{"compound": "InGaZnO₄ (amorphous, low density, 5.53 g/cm³)", "system": "Ga atom (bonded to 4 O; 3.82 Å from the defect) at an O vacancy (charge +2; the missing O was bonded to 1 Ga and 2 Zn; nearest metals Zn at 2.3 Å, Ga at 2.3 Å, Ga at 3.0 Å, Zn at 3.2 Å and Ga at 3.8 Å)", "method": "HSE06 on r2SCAN geometries", "remark": "such values missed their lab check; a learned potential made the glass; includes a lasting rearrangement of the glass", "NQCC C_Q for Ga-71 [MHz]": -21.4}
{"compound": "amorphous In-Ga-O with In:Ga = 3:1", "system": "Ga atom (bonded to 4 O; 2.75 Å from the defect) at an O vacancy holding one H (charge -1; as H on metal; the missing O was bonded to 1 In and 2 Ga; nearest metals Ga at 1.7 Å, Ga at 1.9 Å, In at 2.0 Å, In at 3.2 Å and Ga at 3.2 Å)", "method": "LAK on r2SCAN geometries", "remark": "such values missed their lab check; a learned potential made the glass; it may ionize in a larger cell; metals trap two of the electrons, and in HSE06 such forms are almost never as stable as charge +1", "NQCC C_Q for Ga-71 [MHz]": 19.8}